Calculated properties

La$_3$Pt$_2$In$_3$ (P$\bar{6}$2m), (10$\bar{1}$0) facet, 13.5 Å thick film by AM05 (remark: doubtful: it includes the strain energy of another functional's geometry) → γ$_{surf}$ 1.27 J/m^2
Mg4NiO5 (C2/m), (100) surface, 8.6 Å film by rigid-ion Morse (force field) → γ$_{surf}$ 2.87 J/m^2
BaAu2ZnIn (I-4m2), (100) surface, 9.0 Å film by PBEsol → γ$_{surf}$ 0.78 J/m^2
RhAsTe (P2$_1$3), (0 0 1) facet, 15.4 Å thick film by PBEsol → γ$_{surf}$ 1.06 J/m^2
Ba$_3$Mg$_2$ (P4/mmm), (1 0 1) facet, 8.4 Å thick film by MS-PBEl (remark: doubtful: it includes the strain energy of another functional's geometry) → γ$_{surf}$ 0.43 J/m^2
Y$_5$IrZn$_4$ (P4/mmm), (1 1 0) facet, 7.4 Å thick film by PBEsol → γ$_{surf}$ 1.21 J/m^2
ilmenite-type zinc metasilicate (R$\bar{3}$), (11$\bar{2}$0) facet, 7.1 Å thick film by optB88-vdW (remark: doubtful: it includes the strain energy of another functional's geometry) → γ$_{surf}$ 1.58 J/m^2
LaRh2NiGa4 (R-3m), (10-10) surface, 3.6 Å film by r2SCAN+rVV10 (remark: doubtful: it includes the strain energy of another functional's geometry) → γ$_{surf}$ 1.63 J/m^2
Hf$_5$NbIn$_2$ (I4/mmm), (1 0 0) facet, 6.5 Å thick film by PBEsol → γ$_{surf}$ 1.73 J/m^2
Bi$_2$SbTe (R$\bar{3}$m), (11$\bar{2}$0) facet, 11.5 Å thick film by SOGGA (remark: doubtful: it includes the strain energy of another functional's geometry) → γ$_{surf}$ 0.39 J/m^2
Pb$_3$S$_2$Se (Immm), (0 1 0) facet, 12.0 Å thick film by PBEsol → γ$_{surf}$ 0.22 J/m^2
ScAuAg (I4mm), (110) surface, 7.4 Å film by r2SCAN+SOC (remark: doubtful: it includes the strain energy of another functional's geometry) → γ$_{surf}$ 1.22 J/m^2